Compound & Space group & System & Method & Remark & Result \\
\hline
N substituting for one Si atom at a depth of 0.4 Å in Sc-terminated ScSi(010) & - & axes c < a < b, N relaxes off the site & BEEF-vdW on rescaled rev-vdW-DF2 geometries & the same calculation in rev-vdW-DF2 missed its lab check on pure metals; run without spin, though it may be magnetic; a host atom moved far off its site & substitution energy E_sub with NH3 gas minus 3/2 H2 as the N reservoir and solid Si as the Si reservoir 1.10 eV; energy of segregation from the corresponding site 5.4 Å deep to this site (negative if favorable) -0.68 eV \\
Ir(111), with a quarter layer of O in fcc hollows (2×2) & - & intact adsorbed COS, coverage 0.98 per nm² & r²SCAN on r²SCAN+rVV10 geometries & at best metastable, as a reacted form is lower & electron work function (EWF) with adsorbate 6.05 eV \\
rock-salt LuBi & Fm-3m & r2SCAN structure & r²SCAN with spin–orbit coupling + Boltzmann transport with a constant mean free path & not checked against measurements; without dispersion, so weakly bound layers or chains may lie too far apart & three-axis average of the transverse orbital MR at a field-mean free path product of 100 T nm 1.2 %; three-axis average of the transverse orbital MR at a field-mean free path product of 1000 T nm 68 %; longitudinal Lorentz-force magnetoresistance Δρ/ρ0 (three-axis mean, B × mean free path = 100 T nm) 0.090 %; longitudinal Lorentz-force magnetoresistance Δρ/ρ0 (three-axis mean, B × mean free path = 1000 T nm) 2.6 % \\
low-cristobalite SiO2(101) carrying 4.9 single (Q³) SiOH groups per 100 Å² & - & reaction O-TaCl4* + H → O-TaCl3* + HCl (ligand's removal by a hydrogen atom; following O-H* + TaCl5 → O-TaCl4* + HCl; the grafted Ta is bonded to one O and one OH of the surface), calculated in a cell of 1.63 square nanometers & r²SCAN+rVV10 & - & computed initial band gap Eg of the thin slab with its surface states 3.35 eV; computed E_LUMO − E_HOMO of the thin slab in the TS configuration (surface states counted) 2.02 eV; computed gap between the highest occupied and lowest unoccupied levels of the reacted thin slab (surface states included, any gaseous product removed) 1.16 eV \\
AlH(Me-amd) adsorbed on Al-terminated θ-CuAl2(001) & - & Me-amd: N,N'-dimethylacetamidinate & rev-vdW-DF2 & this method missed its lab check & ΔE_form (ref. Al(s), CH4(g), NH3(g), H2(g)) 2.32 eV \\
Be-doped tetragonal (P42/nmc) Hf0.5Zr0.5O2 with Be on 3.12% of cation sites and compensating vacancies on 1.56% of O sites & - & epitaxially strained to the (111) plane of the polar phase at -2% biaxial strain, in its own lowest-energy orientation, single Zr16Hf15BeO63 SQS & r²SCAN+rVV10 & the tetragonal cell is distorted, and is tetragonal only on average & average Z*_Born(Be) 2.07 e; average Z*_Born(Hf) 5.18 e; average Z*_Born(Zr) 5.29 e; average Z*_Born(O) -2.61 e \\
amorphous InGaZnO4 generated with a cooling rate of 270 K/ps & - & Ga atom (bonded to 4 O; to 5 O without the defect; 2.14 Å from the defect) at an O vacancy (charge 0; the missing O was bonded to 1 In and 2 Ga; nearest metals Ga at 1.7 Å, In at 2.0 Å, Ga at 2.1 Å, Ga at 3.0 Å and Zn at 3.3 Å) & LAK on r²SCAN geometries & such values missed their lab check; a learned potential made the glass & ⁷¹Ga QCC (C_Q) 37.2 MHz \\
amorphous oxide with a metal composition of In:Ga:Zn = 3:1:2 & - & O atom (neighbours Zn at 1.97 Å (which has 4 O), Zn at 2.02 Å (5 O), In at 2.13 Å (3 O), Ga at 2.13 Å (5 O); 3.03 Å from the defect) at an O vacancy (charge +1; the missing O was bonded to 1 In, 2 Ga and 1 Zn; nearest metals In at 1.8 Å, Ga at 2.1 Å, Zn at 2.1 Å, Ga at 2.2 Å and In at 3.8 Å) & LAK on r²SCAN geometries & not checked against measurements; a learned potential made the glass; it may ionize in a larger cell; this form is never the stable one in HSE06 & ¹⁷O isotropic hyperfine coupling constant -45.0 MHz; principal ¹⁷O hyperfine coupling constant of smallest magnitude -34.8 MHz; intermediate-magnitude principal value of the ¹⁷O hyperfine tensor -35.1 MHz; ¹⁷O hyperfine tensor eigenvalue of greatest magnitude -65.1 MHz \\
a-Si:H supercell of composition H12Si108 (hydrogen atomic fraction 10%) & - & reaction Si-H + H2O → Si-OH + H2 of one molecule with one Si-H bond, at one 1.49 Å bond picked as typical, with the attacked Si bonded to H at 1.49, H at 1.49, Si at 2.30 and Si at 2.30 Å, and the leaving H to 1 Si & r²SCAN+rVV10 & barely checked against measurements; a learned potential made the glass; some cells of the glass have a lower form; probably about 0.2 eV too low, to judge by coupled cluster on molecules & relative TS energy ΔETS (w.r.t. the gas-phase reactant and guest-free glass) 1.62 eV \\
gas-phase EI fragmentation pathway RuOI2 + e⁻ → RuI2 + O⁺ + 2e⁻ & - & - & B2GP-PLYP-D3(BJ)//ωB97X-D3(BJ) & not checked against measurements; a ground state's spin is unsure & thermodynamic energy threshold E_thr at 0 K 18.68 eV \\
gas-phase ion-pair dissociation e⁻ + MoClBr2 → MoBr2⁺ + Cl⁻ + e⁻ & - & - & PBE0-D3(BJ)//ωB97X-D3(BJ) & not checked against measurements & thermodynamic energy threshold E_thr at 0 K 8.82 eV \\
amorphous oxide with a metal composition of In:Ga:Zn = 1:2:1 & - & O atom (bonded to 2 Ga and 1 Zn at 1.82 to 1.97 Å), non-defective cell, melt-quench realization 2 & r²SCAN with semicore states & such values missed their lab check; a learned potential made the glass & C_Q (e²qQ/h) of ¹⁷O 4.71 MHz \\